Simulation summary

| crystal | space group | system | functional | result |
|---|---|---|---|---|
| NbVO5 | Cm, monoclinic | +6.75% shear strain between [010] and [100] | PET-OMat-S+D3(BJ) (machine-learned potential) | strain energy per atom 4.201 meV/atom; τ 1.494 GPa |
| Ta2NbC3 | Immm, orthorhombic | -3.6% uniaxial strain along [100] | MACE-MPA-0 (machine-learned potential) | strain energy per atom 23.88 meV/atom; uniaxial stress (tension positive) -19.03 GPa |
| Na2PO8Cl | P3 | -1.5% uniaxial strain along [0001] | MACE-MPA-0 (machine-learned potential) | strain energy per atom -0.184 meV/atom; uniaxial stress (tension positive) -0.292 GPa |
| GeBi2Te4 | - | sheet, +2% uniaxial strain along a shortest lattice vector, other dimensions held | PET-OMAD-S (machine-learned potential) | strain energy per atom 1.555 meV/atom; 2D uniaxial stress σ (positive in tension) 1.103 N/m |
| zircon-type ZrSiO4 | - | -1.5% biaxial strain in the (001) plane | PET-OMat-S (machine-learned potential) | strain energy per atom 5.630 meV/atom; direction-averaged in-plane stress σip (positive for tension) -5.529 GPa |
| Mo2SSe3 | - | sheet, +1.5% biaxial strain in its plane | CHGNet 0.3.0 (machine-learned potential) | strain energy per atom 5.741 meV/atom; mean in-plane 2D stress (positive = tensile) 1.859 N/m |
| Sn2SSe3 | P3m1, trigonal | +2% biaxial strain in the (0001) plane | PET-OMat-S+D3(BJ) (machine-learned potential) | strain energy per atom 5.625 meV/atom; direction-averaged in-plane stress σip (positive for tension) 1.824 GPa |
| WMoO6 | Pm, monoclinic | +1.5% shear strain between [100] and [010] | rev-vdW-DF2 | strain energy per atom 0.645 meV/atom; τ 1.090 GPa |
| Ti2WAl5 | Pmm2, orthorhombic | +1% biaxial strain in the (001) plane | PET-OMat-S (machine-learned potential) | strain energy per atom 1.625 meV/atom; direction-averaged in-plane stress σip (positive for tension) 1.642 GPa |
| HfSiO4 | Ima2 | -0.5% uniaxial strain along [100] | GGA-PBE | strain energy per atom 0.175 meV/atom; uniaxial stress (tension positive) -0.372 GPa |
| HfZr5N6 | P-6m2, hexagonal | +2% biaxial strain in the (10-10) plane, other dimensions held | PET-OMat-S (machine-learned potential) | strain energy per atom 16.21 meV/atom; direction-averaged in-plane stress σip (positive for tension) 10.38 GPa |
| GaInO3 | R32, rhombohedral | +0.75% uniaxial strain along [0001] | GGA-PBEsol | strain energy per atom 0.317 meV/atom; uniaxial stress (tension positive) 1.489 GPa |